DFT results

Compound & Symmetry & Case & Functional & Energy relative to the unstrained cell [meV/atom] & Uniaxial stress, positive in tension [GPa] \\
\hline
delafossite CoPdO$_{2}$ & R$\bar{3}$m & +1.2% strain applied along the [11$\bar{2}$0] axis & PBE & 0.961 & 2.686 \\
orthorhombic perovskite TiBaO$_{3}$ & - & uniaxial [010] strain of +3%, laterally clamped & MACE-MPA-0 (machine-learned potential) & 7.027 & 5.233 \\